Within optB88-vdW//rev-vdW-DF2, CH4* dissociation to CH3* + H* on CH/Rh(111) with 4.0 CH species/nm² (1.01 nm² surface supercell) (remark: not checked against measurements) is found to have a reaction energy (each species adsorbed separately) of 0.18 eV.
Within RPBE//rev-vdW-DF2, the formation of CH2NH* and an adsorbed hydrogen atom from CH2NH2* on silicon-terminated C49-type TiSi2(021) (Miller indices for a < c < b) (remark: not checked against measurements; the surface itself rearranges) is found to have a reaction energy (each species adsorbed separately) of 0.24 eV.
Within rev-vdW-DF2, the elementary step CH2CH* + * → CH2* + CH* on Ir(211) (remark: not checked against measurements) is found to have a reaction energy (each species adsorbed separately) of -0.21 eV.
Sc(C2H5)Br2(ads) → Sc(C2H4)Br2(ads) + H(ads) on Al3Sc(111) with mixed Al/Sc termination was studied in optB88-vdW//rev-vdW-DF2 (remark: this method puts whole depositions too far uphill), where its reaction energy (each species adsorbed separately) equals 0.09 eV.
Within rev-vdW-DF2, HCHO(ads) → CH2(ads) + O(ads) on Si-terminated CoSi2(111) (remark: not checked against measurements) is found to have a reaction energy (each species adsorbed separately) of -0.45 eV.
The reaction O-H* + (O)2WCl3* → (O)3WCl2* + HCl (later ligand exchange; following O-H* + WCl5 → O-WCl4* + HCl and then O-H* + O-WCl4* → (O)2WCl3* + HCl; the grafted W is bonded to two O of the surface) on amorphous SiO2 with 4.1 OH per nm² (1.45 nm² cell) was studied in r2SCAN+rVV10 (remark: not checked against measurements; may be largely strain; one patch of a glass that a learned potential made), where its reaction energy (to the separated products) equals 1.21 eV, its reaction energy (to the adsorbed products, before desorption) equals 0.82 eV and its desorption energy of the gaseous product equals 0.40 eV.
The reaction OH* + BuSH → SBu* + H2O (BuSH = butanethiol) on disordered RuO2 layer on Ru(0001), with 3.8 OH per nm² (a model of ruthenium's native oxide) (1.57 nm² surface unit cell) was studied in rev-vdW-DF2//r2SCAN+rVV10 (remark: not checked against measurements; its electronic state is in doubt; one patch of a glass that a learned potential made; other bonds change too), where its reaction energy (from the separated reactants to the separated products) equals -0.72 eV and its desorption energy of the gaseous product equals 1.03 eV.
The etch step CCl4(g) → CCl3 (on 3 Cu) + Cl (on 3 Cu), where the CCl3 is held only through its Cl, with no bond from its C to the surface (CCl4 breaking its C-Cl bond) on clean Cu(111) (surface unit cell of 0.88 nm²) was studied in RPBE//r2SCAN+rVV10 (remark: not checked against measurements; a far lower form of the product probably exists), where its reaction energy (from the separated reactants to the product) equals 0.23 eV.
Within RPBE//rev-vdW-DF2, BF* dissociation to B* and F* on the Mo(321) surface (remark: not checked against measurements) is found to have a reaction energy (each species adsorbed separately) of -0.44 eV.
the reaction AlH2(EtCp)* → AlH(EtCp)* + H* on Al/Co-terminated CoAl(110) was studied in r2SCAN+rVV10//rev-vdW-DF2 (remark: this method puts whole depositions too far uphill; the slab's lower magnetic state isn't used), where its reaction energy (each species adsorbed separately) equals -0.01 eV.
Within rev-vdW-DF2//r2SCAN+rVV10, the etch step *AlF + *N + HF(g) + H2O(g) → *AlF-F + *N-H + H2O(g) (HF splitting its H-F bond over AlF and N, with H2O as the proton's relay) on AlN(0001), with three F for every four top Al atoms (site containing one N initially bound to Al atoms 1.91, 1.93, 1.94 and 1.95 Å away, 1.00 nm² slab cell) (remark: not checked against measurements; other bonds change too; the polar slab has an unscreened field; the product isn't quite the equation's) is found to have a reaction energy (from the separated reactants to the separated products) of -0.09 eV and a reaction energy (from the separated reactants to the adsorbed products, before desorption) of -2.55 eV.
Within RPBE//rev-vdW-DF2, the reaction SiH* → H* + Si* on Si-terminated hexagonal MoSi2(10-11) (remark: not checked against measurements) is found to have a reaction energy (each species adsorbed separately) of -0.13 eV.